First-principles data

HSE06 on r2SCAN geometries run on amorphous In-Ga-Zn-O (In:Ga:Zn = 2:1:3), Zn atom (with a share of the trapped electrons; neighbours O at 1.87, 2.19 and 2.22 Å; nearest metal In at 2.46 Å; 2.41 Å from the defect) at an O vacancy holding one H (charge -1; as H on metal; the missing O was bonded to 1 In, 1 Ga and 2 Zn; nearest metals In at 1.9 Å, Ga at 1.9 Å, Zn at 2.4 Å, Zn at 2.4 Å and Zn at 3.4 Å) (remark: such values missed their lab check; a learned potential made the glass; it may ionize in a larger cell; metals trap two of the electrons, and in HSE06 such forms are almost never as stable as charge +1) finished: ⁶⁷Zn NQCC (C_Q) = -40.4 MHz, quadrupole asymmetry parameter η = 0.09
LAK on r2SCAN geometries run on amorphous InGaZnO4 of low density (5.53 g/cm³), O atom (bonded to 1 In, 2 Ga and 1 Zn at 1.87 to 2.36 Å), defect-free, quenched sample 8 (remark: such values missed their lab check; a learned potential made the glass) finished: nuclear quadrupole coupling constant C_Q of ¹⁷O = -1.11 MHz
r2SCAN+rVV10//rev-vdW-DF2 run on decomposition of adsorbed Mo(NH₂)(CO) to adsorbed Mo(NH₂) and CO over the Mo/N-terminated (001) surface of β-Mo₂N (remark: the same calculation in rev-vdW-DF2 missed its lab check) finished: activation energy from the adsorbed reactant = 0.69 eV
DFT-r2SCAN run on V_O with added F near the a-SiO₂/a-InGaZnO₄ interface (model 2), 5.7 Å into the amorphous SiO2 from interface 1 (remark: one site in one model; not checked against measurements) finished: binding energy of F relative to a free F atom (positive if bound), charge state +1 before and after binding = 7.07 eV, binding energy of F relative to a free F atom (positive if bound), charge state 0 before and after binding = 3.98 eV, Eb(F) at EF = EV of a-InGaZnO₄ (vs. free F atom, Eb > 0 means bound) = 5.17 eV, energy required to remove the F atom to a free atom, with the Fermi level at midgap of amorphous InGaZnO₄ = 5.93 eV, binding energy Eb referenced to an isolated F atom, positive for a bound state, for the Fermi level at the conduction band minimum of amorphous InGaZnO₄ = 5.22 eV
ωB97M-V//ωB97X-D3(BJ) run on gas-phase reaction Si(CH3)3(N(CH3)2) + cyclo[NHSiH2NHSiH2] → Si(CH3)3(NHSiH2NHSiH2N(CH3)2), second reactant: a molecular model of a silazane ring of two Si; surface modeled: silicon nitride (remark: not checked against measurements; a structure keeps a stray imaginary mode) finished: molar reaction enthalpy ΔrH at T = 298 K = -115.9 kJ/mol, reaction Gibbs free energy (T = 100 °C, p = 1 bar) = -52.3 kJ/mol, reaction Gibbs free energy (T = 200 °C, p = 1 bar) = -34.3 kJ/mol, reaction Gibbs free energy (T = 300 °C, p = 1 bar) = -16.3 kJ/mol, reaction Gibbs free energy (T = 400 °C, p = 1 bar) = 1.7 kJ/mol
r2SCAN ΔSCF on r2SCAN+rVV10 geometries run on α-cristobalite SiO₂ (101) with silanol number αOH = 4.9 nm⁻² (single silanols), C atom (in a molecule with no bond to the surface; bonded to 3 H and O) of intact adsorbed MeOH, coverage 0.61 per nm² (remark: not checked against measurements) finished: C 1s core-level shift (CLS) with respect to carbon bonded to 3 H and one O in the free methanol molecule = 0.20 eV, initial-state part of the C 1s shift (relative to C bonded to 3 H and O in gaseous MeOH) = 0.97 eV, final-state (screening) part of the C 1s shift (relative to C bonded to 3 H and O in gaseous MeOH) = -0.77 eV
DFT-r2SCAN run on 2H-MoS2 (P63/mmc), interstitial H, 2H polytype, at the measured lattice, charge +1 (remark: such values missed their lab check, which had only other elements) finished: S 2p initial-state CLS (binding-energy scale, perfect-crystal reference) of one atom at a distance of 1.4 Å from the defect centre = 1.86 eV, initial-state S 2p BE shift vs. the perfect crystal (avg. of 3 atoms, 2.6 Å from defect center) = 0.26 eV, Mo 3d binding energy shift from the defect-free crystal in the initial-state approximation, for one atom 3.4 Å from the defect centre (lower value of 2 site types at this distance) = 0.22 eV, Mo 3d BE(defective) − BE(pristine), initial state only, 3-atom mean for the higher-valued of 2 kinds of site at 3.4 Å from the defect centre = 0.45 eV, initial-state S 2p BE shift vs. the perfect crystal (avg. of 6 atoms, 3.4 Å from defect center) = 0.39 eV, S 2p initial-state CLS (binding-energy scale, perfect-crystal reference) of one atom at a distance of 4.1 Å from the defect centre = 0.18 eV
B2GP-PLYP-D3(BJ)//ωB97X-D3(BJ) run on gas-phase dissociation VO(OiPr)3 → V(OiPr)3 + O (remark: not checked against measurements) finished: energy required to break the bond at T = 0 K = 7.05 eV
DD-RSH-CAM run on alpha-silicon nitride, Se on the N site, on the 6c site with 3 Si neighbours at a mean 1.73 Å (remark: this method missed its lab check) finished: highest stable defect charge state = 1 e
HISS run on diamond cubic Si (Fd-3m), interstitial Ta, net spin 1 μB at charge 0 and 0 μB at charge -1 (remark: such values missed their lab check) finished: structural relaxation energy of the q = 0 state from the atomic positions of the q = -1 state = 0.09 eV, Huang–Rhys factor for lattice relaxation after the charge-state change -1 → 0, evaluated in charge state 0 = 3.5, effective vibrational energy ħΩ of the charge 0 state along the 0/-1 configuration coordinate = 25 meV, structural relaxation energy of the q = -1 state from the atomic positions of the q = 0 state = 0.08 eV, Huang–Rhys factor for lattice relaxation after the charge-state change 0 → -1, evaluated in charge state -1 = 3.0, effective vibrational energy ħΩ of the charge -1 state along the 0/-1 configuration coordinate = 26 meV
transition-state theory on optB88-vdW//r2SCAN+rVV10 run on pristine W(110), reaction HfCp(OMe)3 → Hf(C5H5)(OMe)2* + OMe* (HfCp(OMe)3 = (cyclopentadienyl)trimethoxohafnium) at a full inhibitor layer of butanethiol (bound by BuSH → C4H9* + S* + ½ H2; 2.7 per nm²), 1.48 nm² cell, gas at 10 Pa (remark: not checked against measurements; no saddle was found; the inhibitors move aside, over an unknown barrier; the product can fall back, so it assumes a further step that takes 1 s; the products lie above the transition state; with estimated vibrations) finished: log10 of the site-normalised net rate (s⁻¹) at 150 °C, parallel reactions not considered = -18.4, log10 of the site-normalised net rate (s⁻¹) at 250 °C, parallel reactions not considered = -18.6, log10 of the site-normalised net rate (s⁻¹) at 350 °C, parallel reactions not considered = -18.6
r2SCAN with half a core hole run on amorphous In-Ga-Zn-O (In:Ga:Zn = 1:2:1), O atom (neighbours Ga at 1.85 Å (which has 4 O), Ga at 1.87 Å (4 O), In at 2.14 Å (5 O)), defect-free, quenched sample 1, 1 eV broadening, energy scale calibrated to ZnO's measured peak (remark: such values missed their lab check; a learned potential made the glass) finished: O K-edge onset energy (σ = 0.25 Mb) = 532.81 eV, center of gravity of the O K-edge absorption from 528 to 548 eV = 538.75 eV, oxygen K-shell absorption peak energy Ep (only peak) = 536.3 eV